Task: estimate the DFT (PBEsol) result for orthorhombic Ag12Sn3Sb in Pmm2 (remark: doubtful).
Answer: D(E) averaged from about 0.4 eV below to about 0.4 eV above E_F 0.248 states/eV per atom

Q: What does SCAN give for orthorhombic MgBi2O5 in Cmcm?
A: The D(E) averaged from about 0.4 eV below to about 0.4 eV above E_F is 0.290 states/eV per atom.

Task: estimate the DFT (PBE) result for orthorhombic Ir5CoAl6 in Cmmm (+2% uniaxial strain along [100], other dimensions held).
Answer: D(E) averaged from about 0.4 eV below to about 0.4 eV above E_F 0.257 states/eV per atom, spin polarization around the Fermi energy 24.79 %, largest single-site spin moment (m_max) 0.701 μB, ΔE vs. the undeformed cell 5.909 meV atom⁻¹ and uniaxial stress (tension positive) 6.965 GPa

Q: What does SCAN give for VMoSSeTe2 in P3m1 (at 1 GPa)?
A: The D(E) averaged from about 0.4 eV below to about 0.4 eV above E_F is 0.203 states/eV per atom, the spin polarization around the Fermi energy is -25.91 % and the largest single-site spin moment (m_max) is 0.993 μB.

Task: estimate the PBE+D3(BJ) result for Ti3ReS5Se3 in P3m1.
Answer: D(E) averaged from about 0.4 eV below to about 0.4 eV above E_F 0.469 states/eV per atom

Task: estimate the DFT (PBEsol) result for orthorhombic HfTi7Si8 in Fmmm (+3% biaxial strain in the (100) plane).
Answer: D(E) averaged from about 0.4 eV below to about 0.4 eV above E_F 0.618 states/eV per atom, ΔE vs. the undeformed cell 15.51 meV atom⁻¹ and direction-averaged in-plane stress σ_ip (positive for tension) 5.747 GPa

Q: What does DFT (PBEsol) give for stannite-type Cu2FeSnSe4?
A: The D(E) averaged from about 0.4 eV below to about 0.4 eV above E_F is 0.413 states/eV per atom and the largest single-site spin moment (m_max) is 2.908 μB.

Q: What does DFT (PBE) give for HfZrMo4N6 in R3 (+1.6% biaxial strain in the (0001) plane)?
A: The D(E) averaged from about 0.4 eV below to about 0.4 eV above E_F is 0.458 states/eV per atom, the ΔE vs. the undeformed cell is 9.517 meV atom⁻¹ and the direction-averaged in-plane stress σ_ip (positive for tension) is 8.759 GPa.

Q: What does LDA (VWN) give for CrTaTe4 in P2/m (no spin)?
A: The D(E) averaged from about 0.4 eV below to about 0.4 eV above E_F is 0.829 states/eV per atom.

Q: What does DFT (PBEsol) give for Nb3MoCo8 in P-4m2 (at 3 GPa)?
A: The D(E) averaged from about 0.4 eV below to about 0.4 eV above E_F is 1.615 states/eV per atom and the largest single-site spin moment (m_max) is 0.000 μB.

Q: What does DFT (LDA) give for monoclinic Al6Te7 in P21/m?
A: The D(E) averaged from about 0.4 eV below to about 0.4 eV above E_F is 0.196 states/eV per atom.

Q: What does DFT (PBEsol) give for Fe3CoNi8 in P2/m?
A: The D(E) averaged from about 0.4 eV below to about 0.4 eV above E_F is 0.799 states/eV per atom, the spin polarization around the Fermi energy is -50.09 % and the largest single-site spin moment (m_max) is 2.776 μB.

Task: estimate the DFT (PBEsol) result for cubic Cu6FeGeS8 in F-43m (-1.6% biaxial strain in the (001) plane).
Answer: D(E) averaged from about 0.4 eV below to about 0.4 eV above E_F 0.508 states/eV per atom, spin polarization around the Fermi energy 6.89 %, largest single-site spin moment (m_max) 2.450 μB, ΔE vs. the undeformed cell 2.278 meV atom⁻¹ and direction-averaged in-plane stress σ_ip (positive for tension) -1.233 GPa

Q: What does DFT (PBEsol) give for spinel NiCo2S4 (+1.5% biaxial strain in the (001) plane)?
A: The D(E) averaged from about 0.4 eV below to about 0.4 eV above E_F is 0.542 states/eV per atom, the ΔE vs. the undeformed cell is 4.585 meV atom⁻¹ and the direction-averaged in-plane stress σ_ip (positive for tension) is 3.506 GPa.

Q: What does rev-vdW-DF2 give for trigonal Ge7SiC8 in P3m1 (-1.6% biaxial strain in the (0001) plane)?
A: The D(E) averaged from about 0.4 eV below to about 0.4 eV above E_F is 0.168 states/eV per atom, the ΔE vs. the undeformed cell is 7.486 meV atom⁻¹ and the direction-averaged in-plane stress σ_ip (positive for tension) is -5.882 GPa.

Task: estimate the DFT (r2SCAN) result for cuprokalininite (CuCr2S4) (at 5 GPa).
Answer: D(E) averaged from about 0.4 eV below to about 0.4 eV above E_F 0.329 states/eV per atom, spin polarization around the Fermi energy 71.58 % and largest single-site spin moment (m_max) 2.900 μB

Task: estimate the optB88-vdW result for orthorhombic W2VCrN4 in Pmm2.
Answer: D(E) averaged from about 0.4 eV below to about 0.4 eV above E_F 0.546 states/eV per atom

Q: What does rSCAN give for hexagonal LiCo6B4 in P-6m2 (on the lattice of LiCo6P4) (remark: doubtful: a control may not isolate what it is meant to, or may not be quite as described)?
A: The D(E) averaged from about 0.4 eV below to about 0.4 eV above E_F is 0.600 states/eV per atom.

Task: estimate the DFT (r2SCAN) result for Li3PbC2 in Imm2.
Answer: D(E) averaged from about 0.4 eV below to about 0.4 eV above E_F 0.209 states/eV per atom

Q: What does DFT (LDA) give for hexagonal Mo3ReS8 in P-6m2 (-4.5% uniaxial strain along [1-100])?
A: The D(E) averaged from about 0.4 eV below to about 0.4 eV above E_F is 0.234 states/eV per atom.

Q: What does DFT (PBEsol) give for Nb5P6 in P63/mcm (+1.5% biaxial strain in the (0001) plane)?
A: The D(E) averaged from about 0.4 eV below to about 0.4 eV above E_F is 0.460 states/eV per atom, the ΔE vs. the undeformed cell is 5.136 meV atom⁻¹ and the direction-averaged in-plane stress σ_ip (positive for tension) is 3.360 GPa.

Q: What does DFT (PBEsol) give for rhombohedral Co2Ni3Si10 in R-3m (+0.8% biaxial strain in the (0001) plane)?
A: The D(E) averaged from about 0.4 eV below to about 0.4 eV above E_F is 0.227 states/eV per atom, the ΔE vs. the undeformed cell is 1.697 meV atom⁻¹ and the direction-averaged in-plane stress σ_ip (positive for tension) is 2.629 GPa.

Q: What does optB88-vdW give for monoclinic Re2SeTe3 in P21/m?
A: The D(E) averaged from about 0.4 eV below to about 0.4 eV above E_F is 0.603 states/eV per atom.

Q: What does DFT (PBE) give for TaWMo2Ge4Si4 in Imm2?
A: The D(E) averaged from about 0.4 eV below to about 0.4 eV above E_F is 0.296 states/eV per atom.